First-principles data

HISS gives TiAu5 in Cmmm a computed E_g of 0.0 eV.

GGA-PBEsol gives monoclinic Mg2AgZnHg2 in C2/m, #12 a computed E_g of 0.0 eV.

HSE06+D3(BJ) predicts that WRe2S5Te in P3m1 has an electronic DOS in a window of about ±0.2 eV centered on the Fermi energy of 0.276 states/eV per atom, a spin polarisation in the vicinity of the Fermi level of 26.99 % and a largest on-site spin moment of 0.659 μB.

r²SCAN predicts that rhombohedral Zr2CO in R-3m, #166 (+0.5% uniaxial strain along [0001]) has an average strain perpendicular to the loading direction of -0.133 %.

PET-MAD-S 1.6 (machine-learned potential) predicts that Rb2Na2HgAs2 in R-3m (remark: without LO-TO splitting) has a maximum zone-center phonon frequency (no LO-TO splitting) of 240 cm-1.

PBEsol+D3(BJ)-ATM predicts that chalcopyrite magnesium silicon arsenide (at 2 GPa) (remark: without LO-TO splitting) has a maximum zone-center phonon frequency (no LO-TO splitting) of 415 cm-1.

r2SCAN+rVV10 gives cubic barium aluminum tantalate in Fm-3m, #225 a formation energy from the elements of -3.4 eV per atom.

HISS gives TiS in P63/mmc (-0.8% biaxial strain in the (10-10) plane) (remark: without LO-TO splitting) a maximum zone-center phonon frequency (no LO-TO splitting) of 363 cm-1.

HSE06+D3(BJ) gives monoclinic ZrMoS4 in Pm, #6 an electronic DOS in a window of about ±0.4 eV centered on the Fermi energy of 0.292 states/eV per atom and a maximum phonon frequency at Γ (simulation cell) of 418.0 cm-1.

r²SCAN gives tetragonal Rb2Sc2F4Br3Cl in I4mm, #107 (-1.5% biaxial strain in the (001) plane) a unit-cell parameter a of 5.661 Å, a lattice parameter c of 18.15 Å, a density of 3.495 g/cc, a mean nearest-neighbor separation of 2.436 Å, a shortest bond length from Sc to its first coordination sphere of 2.001 Å and a distance from Sc to its farthest first-shell neighbor of 2.003 Å.

LDA (VWN) predicts that orthorhombic Zr3NbCN3 in Amm2, #38 has an electronic DOS in a window of about ±0.2 eV centered on the Fermi energy of 0.329 states/eV per atom.

HSE06+D3(BJ) gives rhombohedral LuFClI in R3m, #160 (on the lattice of LaFClI) (remark: without LO-TO splitting) a maximum zone-center phonon frequency (no LO-TO splitting) of 264 cm-1.

r2SCAN+D3(BJ) predicts that monoclinic NbCdBr4 in C2/m, #12 has a frequency of the lowest Γ-point optical mode (negative values denote imaginary frequencies) of 49.05 cm-1.

rVV10 predicts that Bi3SbSe2Te4 in R3m (+1.5% uniaxial strain along [1-100], other dimensions held) has an E_strain of 1.667 meV atom⁻¹ and a uniaxial stress (tension positive) of 1.050 GPa.

HSE predicts that B4PAsSb2 in Amm2 (-0.75% biaxial strain in the (010) plane) has a computed E_g of 1.2 eV.

r²SCAN gives tetragonal CuAuSn in I4/mmm, #139 (+1.5% biaxial strain in the (001) plane, other dimensions held) (remark: without LO-TO splitting) a maximum zone-center phonon frequency (no LO-TO splitting) of 164 cm-1.

MS-B86bl gives rhombohedral Pb4ZnS3Se2 in R3m, #160 a formation energy from the elements of -0.4 eV per atom.

r²SCAN predicts that orthorhombic TaVIr2O8 in Immm, #71 has a unit-cell parameter a of 6.185 Å, a b-axis lattice constant of 6.446 Å, a lattice parameter c of 6.502 Å, a density of 9.536 g/cc, a mean nearest-neighbor separation of 1.971 Å and a shortest bond length from Ir to its first coordination sphere of 1.994 Å.

r²SCAN gives cubic MnCo2 in Fd-3m, #227 an electronic DOS in a window of about ±0.2 eV centered on the Fermi energy of 0.813 states/eV per atom, a spin polarisation in the vicinity of the Fermi level of -64.48 % and a largest on-site spin moment of 3.827 μB.

GW (G₀W₀@HSE06) predicts that Rb2SBr4I2 in C2/m has a computed minimum direct band gap of 2.700 eV.

GGA-PBEsol gives rhombohedral SrCaPBr in R3m, #160 a Debye temperature derived from elastic moduli of 267.9 K.

r²SCAN gives cubic Zn6GeO8 in Fm-3m, #225 a formation energy from the elements of -1.6 eV per atom.

rev-vdW-DF2 predicts that rhombohedral TaSe2H in R3m, #160 has a directional harmonic mean hole mass ⟨1/m_h*⟩⁻¹ of 1.081 mₑ, a modulus of rigidity (Hill average) of 32.86 GPa, a Hill Young's modulus E_H of 81.08 GPa, an elastic tensor component C11 of 202.2 GPa and an elastic tensor component C12 of 55.77 GPa.

WC predicts that orthorhombic palladium diantimonide in Pnnm, #58 has a bulk modulus B_0 of 99 GPa.